DFT results

Crystal  System  Functional  Remark  Distance of closest approach (at 300 eV) [Å]  Distance of closest approach (at 1000 eV) [Å]  Distance of closest approach (at 3000 eV) [Å]
isolated neutral Pd–Pt atom pair  lowest state identified, atoms colliding head-on, vs. initial relative kinetic energy  scalar-relativistic PBE0  not checked against measurements  0.973  0.740  0.545